Simulation summary

r2SCAN gives Ti₂P₂TeSe (Imm2) a density of states within about 0.2 eV of the Fermi energy of 0.088 states/eV per atom. vdW-DF-cx gives MnFe2Pb3 (Cmmm) a density of states within about 0.2 eV of the Fermi energy of 0.795 states/eV per atom, a spin polarization near EF of -20.04 % and a max. atomic spin moment ms of 3.160 μB. HSE06 predicts that Co₄Nb₃V (I4/mmm) has a cell volume per atom of 13.1 Å³ per atom. LDA gives CaY3Pt4Cd2 (C2) a density of states within about 0.2 eV of the Fermi energy of 0.555 states/eV per atom. r2SCAN+rVV10 predicts that CaFe₂SiP (I4mm) has an E_f of -0.53 eV/atom. r2SCAN predicts that Ag₄TeS₇ (P1) (+1.2% biaxial strain in the (001) plane) has a computed band-gap energy of 1.57 eV. PBEsol gives TiPt2 (Immm) a density of states within about 0.2 eV of the Fermi energy of 0.642 states/eV per atom, a mean carrier speed at the Fermi energy of 4.345 10⁵ m/s, a G_VRH of 93.63 GPa, an aggregate Young's modulus Y (VRH) of 249.0 GPa, a Poisson's ratio (Voigt–Reuss–Hill average) of 0.330 and a longitudinal wave speed cL in a polycrystal of 4.769 km/s. HSE06+D3 gives Bi4As2Se3 (P-3m1) (-3% uniaxial strain along [1-100], other dimensions held) a mean NN distance of 2.836 Å, a minimum first-shell coordination distance d_min of Se of 2.795 Å and a maximum first-shell bond length around selenium of 3.061 Å. HSE06 predicts that Sn4Ge2Si3C3 (P1) has a cell volume per atom of 19.5 Å³ per atom. PET-OMAD-S (machine-learned potential) predicts that In3Ga2Al2N7 (I-4m2) has a G_VRH of 73.22 GPa, an aggregate Young's modulus Y (VRH) of 190.8 GPa, an elastic stiffness constant C11 of 283.3 GPa, an elastic stiffness constant C12 of 67.67 GPa, an elastic stiffness constant C13 of 134.5 GPa and an elastic stiffness constant C33 of 214.3 GPa. HSE06 predicts that Na2O (P42/mnm) has a computed band-gap energy of 2.42 eV. PBEsol predicts that Ca₂Ni₃P₄ (P4̄m2) has an elastic stiffness constant C33 of 217.3 GPa, an elastic stiffness constant C44 of 83.62 GPa, a Poisson's ratio (Voigt–Reuss–Hill average) of 0.243, a longitudinal wave speed cL in a polycrystal of 6.853 km/s, a transverse acoustic velocity vT in polycrystalline form of 3.993 km/s and a Debye temperature (elastic) of 535.0 K. HSE06 gives TaW₂Ti₂ (I4/mmm) (on the lattice of TaW2Mo2) a computed band-gap energy of 0.00 eV. AM05 predicts that Rb₂Cu₂HfS₄ (C222) has a cell volume per atom of 23.6 Å³ per atom. rev-vdW-DF2 predicts that LiCuAl₂Se₄ (I4̄) (remark: without LO-TO splitting) has a maximum zone-center phonon frequency (no LO-TO splitting) of 378 cm⁻¹. PBEsol gives Zn₄OTe₃ (P4̄3m) (+1.5% biaxial strain in the (001) plane) (remark: without LO-TO splitting) a maximum zone-center phonon frequency (no LO-TO splitting) of 333 cm⁻¹. PBEsol predicts that ZnHgSeTe (Cm) has a mean distance between the zinc site and the 4 closest atoms of 2.578 Å. HSE03+SOC predicts that In₂Ga₅N₇ (I4̄m2) has a computed Eg (direct) of 1.664 eV. r2SCAN gives MgHg₄Se₃Te₂ (R3m) (remark: without LO-TO splitting) a maximum zone-center phonon frequency (no LO-TO splitting) of 243 cm⁻¹. r2SCAN predicts that MgIn₂SeS₃ (P1) (+3.6% uniaxial strain along [100], other dimensions held) has a computed Eg (direct) of 2.177 eV. r2SCAN0+SOC predicts that InGa₅AlSb₇ (R3m) has a computed Eg (direct) of 1.257 eV. BLYP gives MoNi₃ (Pm3̄n) (remark: doubtful: it includes the strain energy of another functional's geometry) a relative energy vs. the I4/mmm polymorph of 6.82 meV per atom. HSE06 gives MgCu₂In₂S₅ (Cm) (+3% biaxial strain in the (010) plane) a cell volume per atom of 22.7 Å³ per atom. mBEEF gives ZrCu2Hg (Fm-3m) a computed band-gap energy of 0.00 eV. PBEsol predicts that Zr₃Ti₃Sn₂Si (P6̄2m) (remark: without LO-TO splitting) has a maximum zone-center phonon frequency (no LO-TO splitting) of 432 cm⁻¹. TM gives K₂MgSnS₄ (I4̄2m) an electron band mass of 0.42 m₀. r2SCAN gives Al₃GaPAs₂Sb (P1) a computed band-gap energy of 1.40 eV. PBEsol gives Cs₂AgAuTe₂ (P6̄m2) (+0.5% uniaxial strain along [0001]) a computed band-gap energy of 0.00 eV. rVV10 predicts that TiMo₂S₅Se (P3m1) (remark: without LO-TO splitting) has a maximum zone-center phonon frequency (no LO-TO splitting) of 428 cm⁻¹. r2SCAN+rVV10 predicts that Zn₂ZrO₄ (Imma) has an E_f of -2.47 eV/atom. r2SCAN0 gives Cd2GeS4 (I-42m) a computed band-gap energy of 4.03 eV. PBEsol gives ScPt2Zn3 (P6/mmm) an in-plane ρ0 × λ (⊥ c) of 12.29 10⁻¹⁶ Ω m², a ρ0 × λ (∥ c) of 6.578 10⁻¹⁶ Ω m², a Poisson's ratio (Voigt–Reuss–Hill average) of 0.333, a longitudinal wave speed cL in a polycrystal of 4.506 km/s, a transverse acoustic velocity vT in polycrystalline form of 2.257 km/s and a Debye temperature (elastic) of 299.9 K.